Calculated properties

At the PBE+U level, monoclinic BaSrCuO₃ (barium strontium copper oxide) (#12) (C2/m atomic arrangement with 44% mixed pairs) (remark: doubtful: it includes the strain energy of another functional's geometry) shows an E_rel (reference: C2/m ordering, 56% unlike pairs) of -1.079 meV/atom.
According to DFT-LDA, monoclinic BiSbSeTe₂ (#8) has an E_rel (reference: C2/m ordering, 56% unlike pairs) of 0.936 meV/atom.